{"formula": "TiMnCo4Zn2", "sg": "P4/mmm", "xc": "DFT (PBEsol)", "shear modulus μ [GPa]": 89, "elastic modulus [GPa]": 234}
{"formula": "MgIn", "sg": "I41/a", "xc": "DFT (r2SCAN)", "shear modulus μ [GPa]": 14, "elastic modulus [GPa]": 37}
{"formula": "RaNbO3", "sg": "Pm-3m", "xc": "DFT (r2SCAN)", "shear modulus μ [GPa]": 101, "elastic modulus [GPa]": 256}
{"formula": "Na2HgCl4 (sodium tetrachloromercurate)", "sg": "Cmmm", "xc": "r2SCAN+rVV10", "shear modulus μ [GPa]": 11, "elastic modulus [GPa]": 29}
{"formula": "LaMg2NbN4", "sg": "Pmn21", "xc": "DFT (r2SCAN)", "shear modulus μ [GPa]": 43, "elastic modulus [GPa]": 114}
{"formula": "ZnAu2GeS4", "sg": "P-4", "xc": "DFT (r2SCAN)", "shear modulus μ [GPa]": 6, "elastic modulus [GPa]": 14}
{"formula": "Li2AcAlS4", "sg": "P3121", "xc": "DFT (r2SCAN)", "shear modulus μ [GPa]": 28, "elastic modulus [GPa]": 71}
{"formula": "Mo3C2", "sg": "C2/m", "xc": "DFT (LDA)", "shear modulus μ [GPa]": 164, "elastic modulus [GPa]": 407}